{"formula": "monolayer MoSe2 with an adsorbed Pt_3 cluster", "case": "most stable flat-lying geometry", "xc": "r²SCAN+rVV10", "shortest Pt-Pt internuclear distance in the cluster [Å]": 2.55, "shortest distance to a surface Se atom [Å]": 2.33, "sum of the Bader charges of the cluster atoms [e]": -0.21, "Hirshfeld-partitioned net spin moment on the supported cluster [Bohr magnetons]": 1.8, "adhesion energy of the cluster to the support, without cluster relaxation energy (positive = attractive) [eV]": 2.82}
{"formula": "amorphous InGaZnO4 (cooled at 270 K/ps)", "case": "O atom (bonded to 2 Ga and 1 Zn; 3.15 Å from the defect) at an O vacancy with one H 3.5 Å away (charge -1; as H on metal; the missing O was bonded to 1 In and 3 Zn; the metals nearest to the vacant site are In at 1.6 Å, In at 1.8 Å, Zn at 2.0 Å, Zn at 3.6 Å and In at 3.9 Å)", "xc": "DFT (r2SCAN)", "remark": "not checked against measurements; a learned potential made the glass; metals trap two of the electrons, and in HSE06 such forms are almost never as stable as charge +1; includes a lasting rearrangement of the glass; without the cell's charged background, about 0.2 eV higher per unit of positive charge; with the core hole its sign may differ", "initial-state O 1s core-level binding energy shift relative to the O average in the defect-free film [eV]": 0.33, "initial-state O 1s core-level shift (CLS) from the same atom's binding energy in the pristine structure [eV]": 0.12}
{"formula": "atomic B on the Ni-terminated δ-Ni2Si(100) surface", "case": "in the b < a < c setting, B surface density 1.9 atoms/nm², global-minimum site", "xc": "rev-vdW-DF2", "Δr_max (host atoms) [Å]": 0.48, "lattice distortion energy of the host [eV]": 0.51}
{"formula": "Ti(0001) (clean surface)", "case": "Cl atom (in Cl4W; bonded to W, and to 2 Ti of the surface; one of 4 alike) of the adsorbed product of the step WCl5 → WCl4* + Cl*, at a coverage of 0.84/nm²", "xc": "RPBE ΔSCF on r²SCAN+rVV10 geometries", "remark": "not checked against measurements; the product may have lower forms", "BE(Cl 2p3/2) + Φ(adsorbate-free surface) − BE(Cl 2p3/2, Cl bonded to H in HCl gas) [eV]": -3.34}
{"formula": "hexagonal La2O3", "sg": "P-3m1", "case": "Al on La's site next to Al on La's site, charge 0, Ci but nearly C2h symmetry, local vibrational mode: the 2nd highest of 7", "xc": "HSE06 at r²SCAN's lattice", "remark": "its lab check passed, but had no case like this", "vibrational frequency in the harmonic approximation [cm-1]": 730}
{"formula": "entrance-channel complex of the gas-phase RhCl3 + CH3SH → Rh(CH3S)Cl2 + HCl protolysis", "case": "in the singlet electronic state", "xc": "ωB97M-V//ωB97X-D3(BJ)", "remark": "not checked against measurements; a ground state's spin is unsure", "enthalpy relative to the separated reactants at 298 K [kJ mol⁻¹]": -146.6}
{"formula": "outward diffusion of B at the Si/Ti-terminated Ti5Si3(0001) surface", "case": "2.1 B atoms/nm², from its most stable site up to 2.15 Å deep to that on the surface", "xc": "RPBE + harmonic transition-state theory on rescaled rev-vdW-DF2 geometries and vibrations", "remark": "not checked against measurements", "base-10 logarithm of the rate constant in s⁻¹ at 200 °C": -11.2, "base-10 logarithm of the rate constant in s⁻¹ at 300 °C": -7.0, "base-10 logarithm of the rate constant in s⁻¹ at 400 °C": -4.0}
{"formula": "YAG (Y3Al5O12)", "sg": "Ia-3d", "case": "P on O's site", "xc": "r²SCAN with HSE06 band edges", "remark": "an unsure finite-size correction; the host's gap may be too narrow; this method missed its lab check", "(+5/+7) thermodynamic transition level above the valence band edge [eV]": 1.19, "(+5/+7) thermodynamic transition level below the conduction band edge [eV]": 5.06}
{"formula": "Mg diffusion along the Σ5 (001) twist grain boundary in fcc Cu", "xc": "DFT (PBEsol)", "remark": "the same calculation in r2SCAN missed its lab check", "segregation energy from the energetically most favorable site in bulk copper (negative if exothermic) [eV]": -0.49}
{"formula": "gas-phase Rh(CO)3⁺ production via e⁻ + Rh(SiH3)(CO)3 → Rh(CO)3⁺ + SiH3 + 2e⁻", "xc": "CCSD(T)//ωB97X-D3(BJ)", "remark": "not checked against measurements", "thermodynamic threshold energy at 0 K [eV]": 10.33}
{"formula": "OH⁻ attack on a SiF3-N(CH3)SiH3 cluster representing SiCN with Si–N bond rupture in aqueous medium", "case": "extra explicit waters: 3, etchant: 1 M, mechanism: associative", "xc": "LC-ωPBE-D3(BJ)/SMD//B3LYP-D4", "remark": "this method missed its lab check; in ωB97M-V/SMD it lies below a neighboring minimum, so is no barrier from that side", "Gibbs free energy of TS3 (H transfer) relative to the separated reactants at 25 °C [kJ mol⁻¹]": -28.1, "free energy of the Si–N bond-breaking transition state TS4 relative to the isolated reactants at 25 °C [kJ mol⁻¹]": -42.6}
{"formula": "heavily Ge-doped diamond (Fd-3m, doping concentration 5.5 × 10²¹ cm⁻³, 3.12% of C lattice sites)", "case": "periodic neutral impurities, r2SCAN lattice of the undoped host, spin-orbit coupling neglected", "xc": "DFT (r2SCAN)", "remark": "not checked against measurements", "impurity scattering potential for electrons (rms matrix element times cell volume) at q = 1.25 Å⁻¹ and 0.34 eV from the conduction band edge [eV Å³]": 23}
{"formula": "complex of one oxygen vacancy and 2 hydrogen atoms near the interface of orthorhombic-phase Hf0.5Zr0.5O2(100) on amorphous SiO2", "case": "1.8 Å from interface 1, on the orthorhombic Hf0.5Zr0.5O2 side", "xc": "HISS", "remark": "one site in one model; the passivant doesn't stay bonded at the defect; the defect moves or rebonds away from this site; the same calculation in HSE06 missed its lab check", "ε(+4/0) − E_VBM (orthorhombic Hf0.5Zr0.5O2) [eV]": 4.21}
{"formula": "GaN(10-10), with one NH2 on each top Ga and one H on each top N, after adsorbing 2.0 HF per nm²", "case": "0.99 nm² cell", "xc": "rev-vdW-DF2//r²SCAN+rVV10", "ΔE_vac vs. the unmodified surface (referenced to the potential deep in the slab) [eV]": 0.23}
{"formula": "Si(110):F with one F per top Si", "case": "etch step (*Si)SiF3 + Br(g) → *Si• + SiBrF3(g) (Br• breaking the last Si-Si back bond; once the site has reacted with 2 F2), lateral cell area of 1.25 nm²", "xc": "r²SCAN+rVV10", "remark": "this method missed its lab check on barriers; a lower path may exist; semilocal DFT tends to lower or remove radicals' barriers; without the halogen atom's spin-orbit coupling", "apparent activation barrier relative to the separated reactants [eV]": 0.27}
{"formula": "otherwise clean Si0.5Ge0.5(001)-2×1, strained to the lattice of Si (−2.0%)", "case": "reaction SiHCl* → SiCl* + H* (decomposition of an adsorbed fragment; the group's H moves to a surface Ge atom that is bonded to its site) bridging neighbouring atoms of two dimers in one row (Si and Si), 2.36 nm² cell", "xc": "transition-state theory on HSE06-D3(BJ)//r²SCAN+rVV10", "remark": "r2SCAN+rVV10 missed its lab check on barriers; one random arrangement of the alloy; the reference surface relaxed to a lower form", "log₁₀ of the first-order rate constant for barrier crossing at 400 °C, in s⁻¹": 5.6, "log₁₀ of the first-order rate constant for barrier crossing at 600 °C, in s⁻¹": 7.4, "log₁₀ of the first-order rate constant for barrier crossing at 800 °C, in s⁻¹": 8.5, "log₁₀ of the first-order rate constant for barrier crossing at 1000 °C, in s⁻¹": 9.3}
{"formula": "the reaction Mo(NH2)(PF3)* → Mo(NH2)* + PF3* on Mo/N-terminated β-Mo2N(001)", "xc": "harmonic transition-state theory on RPBE//rev-vdW-DF2", "remark": "further bonds break past the saddle", "log10 k_fwd (s⁻¹) at 200 °C": 6.0, "log10 k_fwd (s⁻¹) at 300 °C": 7.0, "log10 k_fwd (s⁻¹) at 400 °C": 7.8, "log10(k_rev/s⁻¹) at 300 °C, per site at unit coverages": 12.0}
{"formula": "Mo-doped α-Ga2O3 (R-3c) with 3.12% of the Ga sites substituted (1.3×10²¹ cm⁻³)", "case": "periodic neutral impurities, r2SCAN lattice of the undoped host, spin-orbit coupling neglected", "xc": "LAK on r²SCAN geometries", "remark": "not checked against measurements", "Mo character at the bottom of the conduction band [%]": 0.5, "CBM exchange splitting ΔEex (minority − majority) [eV]": 0.025}
{"formula": "H2O2-mediated Y–O bond scission in the Y2O3 model cluster YCl2(H2O)-OY(OH)2(H2O) in water without cleavage of the etchant's O–O bond", "case": "explicit solvation by 3 further H2O, 1 mol dm⁻³ etchant, mechanism in which the metal first coordinates the new ligand", "xc": "PBE0-D3(BJ)/SMD//B3LYP-D4", "remark": "this method missed its lab check; a structure keeps a stray imaginary mode; includes the metal's uptake of water; the metal may hold too few waters; forms with a further bridge, which can be much lower, were left out", "Gibbs free energy of the first intermediate (bond intact, new non-water ligand on the metal) relative to the separated reactants at 25 °C [kJ mol⁻¹]": -90.8}
{"formula": "Mo(110), with half a layer of O in threefold hollows (2×1)", "case": "band of the up-and-down vibration of H bonded to three Mo (mixed with the in-plane vibration of H bonded to three Mo; one mode per cell) at the reacting site after the step H2O → OH* + H* (H2O dissociates at a bond to H), 1.1 nm² cell", "xc": "r²SCAN+rVV10", "remark": "such values missed their lab check in r2SCAN+rVV10; the product may have lower forms", "vibrational frequency in the harmonic approximation [cm-1]": 1394, "ν̃_harm with H replaced by ²H [cm-1]": 986}
{"formula": "hydroxylated (101) face of α-cristobalite SiO2 with 4.9 OH nm⁻² present as single silanols", "case": "band of the O-H stretch of weakly hydrogen-bonded OH bonded to Si (the higher in wavenumber of 2 such; one mode per cell) at the reacting site before the step O-HfBr3* + NH3 → O-HfBr2(NH2)* + HBr (earlier: HfBr4 binds at O-H and loses Br as HBr), lateral cell size 1.6 nm²", "xc": "rev-vdW-DF2", "⟨d⟩ of the stretching bonds [Å]": 0.974}
{"formula": "ZrO2", "sg": "P42/nmc", "case": "Y on Zr's site, in the growth that favours it most, with chemical potentials relative to the elements of -8.47 eV for Y and -8.96 eV for Zr", "xc": "r²SCAN with HSE06 band edges", "remark": "not checked against measurements", "formation energy in the +1 charge state with the Fermi level at the valence band maximum [eV]": 0.22}
{"formula": "a-In–Ga–Zn–O with cation ratio In:Ga:Zn = 1:3:6", "case": "O atom (bonded to 4 Zn; 3.10 Å from the defect) at an O vacancy holding one H (charge -1; as H on metal; the missing O was bonded to 2 Ga and 1 Zn; nearest metals Ga at 1.7 Å, Zn at 1.9 Å, Ga at 2.5 Å, Zn at 3.2 Å and Ga at 3.3 Å)", "xc": "DFT (r2SCAN)", "remark": "not checked against measurements; a learned potential made the glass; it may ionize in a larger cell; metals trap two of the electrons, and in HSE06 such forms are almost never as stable as charge +1; without the cell's charged background, about 0.2 eV higher per unit of positive charge; with the core hole its sign may differ", "initial-state O 1s core-level binding energy shift relative to the O average in the defect-free film [eV]": 0.12, "initial-state O 1s core-level shift (CLS) from the same atom's binding energy in the pristine structure [eV]": -0.05}
{"formula": "atomic C adsorbed on Al/Co-terminated CoAl(110) precovered with 6.6 O per nm²", "case": "0.91 nm² cell", "xc": "rev-vdW-DF2", "d_min(C–Co), adsorbate C to surface Co [Å]": 1.74, "d_min(C–Al), adsorbate C to surface Al [Å]": 2.10}